Simulation summary

crystal & case & theory & remark & log10 of the site-normalized net reaction rate in s⁻¹ at 150 °C, with competing channels neglected & log10 of the site-normalized net reaction rate in s⁻¹ at 250 °C, with competing channels neglected & log10 of the site-normalized net reaction rate in s⁻¹ at 350 °C, with competing channels neglected \\
\hline
methylated amorphous SiO2 (a model of SiOCH), with 2.8 Si-CH3 and 1.4 OH per nm² & reaction C-H* + RuO4 → C-(RuO4·H)* at a full inhibitor layer of butyltrihydroxysilane (bound by Si(nBu)(OH)3 → SiC4H11O3* + H*; 2.8 per nm²), less one molecule per cell,, 1.45 nm² cell, gas at 10 Pa & transition-state theory on optB88-vdW//r2SCAN+rVV10 & not checked against measurements; one patch of a glass that a learned potential made; the slab may have a lower form; with estimated vibrations & -6.0 & -5.1 & -5.7 \\